Q: What does r2SCAN+rVV10 give for a slab model of the orthorhombic Pca21 HfO2 (001) surface (free-standing, 6 cation layers) (polar axis c, with 1 × (OH⁻ added on the positive face and H⁺ added on the negative face) per 26 Å² cell) (remark: not checked against measurements)?
A: The surface stress along the cell's 5.01 Å edge (positive if tensile) is 2.06 N/m, the surface stress perpendicular to the cell's 5.01 Å edge (positive if tensile) is -0.45 N/m and the magnitude of the shear surface stress along the cell's 5.01 Å edge is 2.67 N/m.